Simulation summary

Mg30SnSe32 (Pm-3m)
functional: r²SCAN+rVV10
D_calc: 4.29 g/cm3
energy relative to the most stable decomposition products: 25 meV atom⁻¹
atomization energy per atom: 3.69 eV/atom

YCu7O12 (Im-3)
functional: DFT-r2SCAN
D_calc: 6.39 g/cm3
energy relative to the most stable decomposition products: 24 meV atom⁻¹
atomization energy per atom: 4.31 eV/atom

Ba2SeF2 (I4/mmm)
functional: r²SCAN+rVV10
shear elastic modulus: 22 GPa
E-modulus: 58 GPa

AgTaO3 (Pnma)
functional: DFT-PBEsol
D_calc: 9.36 g/cm3
energy relative to the most stable decomposition products: 27 meV atom⁻¹
experimental value: AgTaO3 (perovskite type): density = 9.244 g/cm³ (X-ray cell volume)